First-principles data

When orthorhombic SrIn2SnBi2 in Pmc21, orthorhombic is calculated with r2SCAN+rVV10, the DOS at E_F with SOC is 0.31 per eV per atom. When tetragonal HfRuPtAl in I-4m2, tetragonal is calculated with DFT (r2SCAN), the DOS at E_F with SOC is 0.21 per eV per atom and the atomisation energy per atom including spin-orbit effects is 6.19 eV/atom. We ran r2SCAN+rVV10 on monoclinic La4Te3 in C2/m, monoclinic and found that its DOS at E_F with SOC is 0.63 per eV per atom. When tetragonal Pd15Bi4Sb in P4/mmm, tetragonal is calculated with DFT (r2SCAN), the DOS at E_F with SOC is 0.85 per eV per atom. We ran DFT (r2SCAN) on MgAu6Zn8 in R-3 and found that its DOS at E_F with SOC is 0.34 per eV per atom. We ran DFT (r2SCAN) on WFeRh2 in I4/mmm and found that its DOS at E_F with SOC is 0.57 per eV per atom and its atomisation energy per atom including spin-orbit effects is 5.84 eV/atom. We ran DFT (r2SCAN) on ThCuSb in P-6m2 and found that its DOS at E_F with SOC is 0.17 per eV per atom. When NpCo2B6 in Immm is calculated with DFT (r2SCAN), the DOS at E_F with SOC is 0.24 per eV per atom. We ran DFT (r2SCAN) on rhombohedral PdAu2In4 in R-3m, rhombohedral and found that its DOS at E_F with SOC is 0.38 per eV per atom. When monoclinic Pt3Zn7 in C2/m, monoclinic is calculated with DFT (r2SCAN), the DOS at E_F with SOC is 0.30 per eV per atom and the atomisation energy per atom including spin-orbit effects is 3.00 eV/atom. When NbPd9Sn2 in P4/mmm is calculated with DFT (r2SCAN), the DOS at E_F with SOC is 0.33 per eV per atom. We ran DFT (r2SCAN) on Ni2TiSn in P63/mmc and found that its DOS at E_F with SOC is 0.79 per eV per atom. When orthorhombic La6IrPd5 in Immm, orthorhombic is calculated with DFT (r2SCAN), the DOS at E_F with SOC is 0.69 per eV per atom. We ran DFT (r2SCAN) on rhombohedral CaAgAu4In2 in R-3m, rhombohedral and found that its DOS at E_F with SOC is 0.37 per eV per atom. We ran DFT (r2SCAN) on orthorhombic W2NiB2 in Immm, orthorhombic and found that its DOS at E_F with SOC is 0.21 per eV per atom and its atomisation energy per atom including spin-orbit effects is 6.87 eV/atom. We ran DFT (r2SCAN) on V5Ir4Pd in P4/mmm and found that its DOS at E_F with SOC is 0.98 per eV per atom.